Simulation summary

crystal; symmetry; functional; remark; energy of formation [eV/atom]
trigonal Y3AuAg2; P-3m1; DFT (r2SCAN); -; -0.55
trigonal MgSn2Se3; P-3m1; DFT (LDA); doubtful: it includes the strain energy of another functional's geometry; -0.66
tetragonal ordered CdS0.5Se0.5; I-42d; SCAN; doubtful: it includes the strain energy of another functional's geometry; -0.75
trigonal Zr3VIn2C2; P3m1; optB86b-vdW; -; -0.64
hexagonal Hf6NiGe2; P-62m; WC; doubtful: it includes the strain energy of another functional's geometry; -0.56
tetragonal Zr3Te2; I4/mmm; HSE06+D3(BJ); -; -0.92
cubic Mn4Rh4BiSb3; P-43m; AM05; doubtful: it includes the strain energy of another functional's geometry; -0.12
trigonal Sn2TiTe6; P-3m1; HSE06+D3(BJ); -; -0.34
Pb3Zn3Te5Se; Cm; DFT (LDA); doubtful: it includes the strain energy of another functional's geometry; -0.20
AgMgSn; I4mm; DFT (r2SCAN); -; -0.03
GaAl3Sb2As2; Pmm2; PET-MAD-S 1.6 (machine-learned potential); -; -0.38
CaScSb; P4/nmm; DFT (r2SCAN); -; -0.96